Computed values

| Compound | Space group | Method | Heat of formation [eV per atom] |
|---|---|---|---|
| C₁₄H₃₆Cd₂Cl₈N₆ | P1̄ | r²SCAN+rVV10 | -0.38 |
| Mg₂Ag₅Al₃ intermetallic | C2/m | r2SCAN meta-GGA | -0.04 |
| YMgNiPd | F-43m | r2SCAN meta-GGA | -0.47 |
| Ca₄RuZn intermetallic | C2/c | r2SCAN meta-GGA | -0.01 |
| Ca₂NiRhSi₂ (calcium nickel rhodium silicide) | P4̄m2 | r2SCAN meta-GGA | -0.70 |
| IrPtGe2 | Pmn21 | r2SCAN meta-GGA | -0.45 |
| La₃Ru₂Ge₇ (lanthanum ruthenium germanide) | Cmmm | r2SCAN meta-GGA | -0.66 |
| Cs₃BaPb₂F₉ (cesium barium lead fluoride) | P3̄m1 | r2SCAN meta-GGA | -2.98 |
| Hf₄TiIn₃ intermetallic | P4/mmm | r2SCAN meta-GGA | -0.19 |
| Li3V2(PO4)3 | P21/c | r²SCAN+U | -2.60 |
| FeNiRh₂ intermetallic | I4/mmm | r2SCAN meta-GGA | -0.08 |
| NaCa₂BiCl₈ (sodium calcium bismuth chloride) | P2/m | r²SCAN+rVV10 | -2.15 |
| Tm₃Cu₄Ge₄ (thulium copper germanide) | Immm | r2SCAN meta-GGA | -0.69 |
| Ba₂Cu₄BiSb₃ (barium copper bismuth antimonide) | P4̄m2 | r2SCAN meta-GGA | -0.52 |
| Pt₂HfAl intermetallic | P6₃/mmc | r2SCAN meta-GGA | -1.23 |
| TlInGa₂Br₈ (thallium indium gallium bromide) | I4̄m2 | r²SCAN+rVV10 | -0.91 |